Within DFT (r2SCAN), monoclinic TaRuAgO$_{5}$ (space group P2$_{1}$/c, #14) is found to have a largest local moment of 1.17 Bohr magnetons, a magnetic polarization J of 0.00 T and an absolute spin polarisation at the Fermi level of 0.00 %.

Within r2SCAN+rVV10, CdAl2SnAs4 (space group I-4) is found to have a mean atomic volume of 25.1 Å3/atom.

monoclinic strontium peroxide (space group C2/c, #15) was studied in DFT (r2SCAN), where its formation energy from the elements equals -2.10 eV/atom. When SrO2 (I4/mmm) is measured, the formation enthalpy is -641.42 kJ/mol (298 K).

Within DFT (r2SCAN), monoclinic zinc aluminum selenide (space group C2/m, #12) is found to have a formation energy from the elements of -0.82 eV/atom.